First-principles data

Task: estimate the r²SCAN+rVV10 result for ferroelectric SrBi2Nb2O9 (partner: Ag(001), face: (1 0 0)).
Answer: r2SCAN+rVV10 work of adhesion Wad with Ag(001) 0.90 J/m2

Task: estimate the r²SCAN+rVV10 result for Ca3AlAs3 (Pnma, #62).
Answer: r2SCAN+rVV10 work of adhesion Wad with Ag(001) 0.92 J/m2, interfacial energy γ with the silver (001) surface calculated using r2SCAN+rVV10 1.12 J/m2 and r2SCAN+rVV10 wetting ratio with Ag(001) 0.36

Task: estimate the r²SCAN+rVV10 result for HgCd2O3 (C2/m, #12) (partner: Ag(001)).
Answer: r2SCAN+rVV10 work of adhesion Wad with Ag(001) 1.11 J/m2, r2SCAN+rVV10 wetting ratio with Ag(001) 0.43 and interfacial energy γ with the silver (001) surface calculated using r2SCAN+rVV10 0.91 J/m2

Task: estimate the r²SCAN+rVV10 result for InGaAl2O6 (C2/c, #15).
Answer: r2SCAN+rVV10 work of adhesion Wad with Ag(001) 0.69 J/m2, interfacial energy γ with the silver (001) surface calculated using r2SCAN+rVV10 1.38 J/m2 and r2SCAN+rVV10 wetting ratio with Ag(001) 0.27

Task: estimate the r²SCAN+rVV10 result for TaNbO2N2 (P2_1, #4) (partner: Ag(001)).
Answer: r2SCAN+rVV10 work of adhesion Wad with Ag(001) 1.01 J/m2 and r2SCAN+rVV10 wetting ratio with Ag(001) 0.39

Q: What does r²SCAN+rVV10 give for Zn2SnS4 (I-42m, #121)?
A: The r2SCAN+rVV10 work of adhesion Wad with Ag(001) is 0.80 J/m2, the interfacial energy γ with the silver (001) surface calculated using r2SCAN+rVV10 is 0.99 J/m2 and the r2SCAN+rVV10 wetting ratio with Ag(001) is 0.31.